First-principles data

At the DFT-r2SCAN level, an O atom (bonded to 1 Ga and 2 Zn; 3.33 Å from the defect) at an O vacancy holding one H (charge +1; as H on metal; the missing O was bonded to 2 In and 1 Ga; nearest metals Ga at 1.8 Å, In at 2.0 Å, In at 2.4 Å, Zn at 3.2 Å and Zn at 3.3 Å) in melt-quenched amorphous InGaZnO$_4$ (quench rate 3 K/ps) (remark: not checked against measurements; a learned potential made the glass; without the cell's charged background, about 0.2 eV higher per unit of positive charge; with the core hole its sign may differ) shows an initial-state O 1s binding-energy shift (relative to its element's mean in the defect-free film) of -0.44 eV and an initial-state O 1s binding-energy shift (relative to the same atom without the defect) of 0.04 eV.
According to DFT-r2SCAN, an O atom (neighbours Ga at 1.87 Å (which has 4 O), Ga at 1.92 Å (4 O), In at 2.15 Å (6 O)) in amorphous In-Ga-Zn-O (In:Ga:Zn = 2:1:1) (defect-free, melt-quenched sample 7) (remark: not checked against measurements; a learned potential made the glass) has an initial-state O 1s binding-energy shift (relative to its element's mean in the defect-free film) of 0.22 eV.